Calculated properties

Task: estimate the LDA result for InAlO₃ [R3m, rhombohedral].
Answer: bulk modulus 205 GPa

Task: estimate the PET-MAD-S 1.6 (machine-learned potential) result for Ba₂Mg [I4/mmm, tetragonal].
Answer: bulk modulus 12 GPa

Q: What does PBEsol give for Mg₂Sc₂Pt₃ [R3̄m, rhombohedral]?
A: The bulk modulus is 109 GPa.

Q: What does MACE-MPA-0 (machine-learned potential) give for ZrWVN₂ [Cc, monoclinic]?
A: The bulk modulus is 236 GPa.

Task: estimate the PBEsol result for FrCsAgGaF6 [F-43m].
Answer: bulk modulus 50 GPa

Task: estimate the PBEsol result for Ca2CuAuO4 [P4/mmm].
Answer: bulk modulus 98 GPa

Task: estimate the rVV10 result for PtCl₃I [C2/m, monoclinic].
Answer: bulk modulus 30 GPa

Q: What does PBEsol give for HfZr2Ag [P4/mmm]?
A: The bulk modulus is 112 GPa.

Q: What does MACE-MPA-0 (machine-learned potential) give for V₈Pd [I4/mmm, tetragonal]?
A: The bulk modulus is 187 GPa.

Q: What does SOGGA give for Au₂PdZn [P4/mmm, tetragonal]?
A: The bulk modulus is 178 GPa.

Q: What does MACE-MPA-0 (machine-learned potential) give for Co₅Ir [C2/m, monoclinic]?
A: The bulk modulus is 219 GPa.

Q: What does HSE06 give for YPtAs [P6₃mc, hexagonal]?
A: The bulk modulus is 119 GPa.

Q: What does PET-OMAD-S (machine-learned potential) give for Mg₃BeSe₄ [P4̄3m, cubic]?
A: The bulk modulus is 52 GPa.

Task: estimate the PBEsol result for BaW2Se6 [C2/m].
Answer: bulk modulus 40 GPa

Task: estimate the PBEsol result for Cs₂SeS₂ [Cmc2₁, orthorhombic].
Answer: bulk modulus 14 GPa

Q: What does Stillinger-Weber (force field) give for Zn2SeTe [Pmn21]?
A: The bulk modulus is 73 GPa.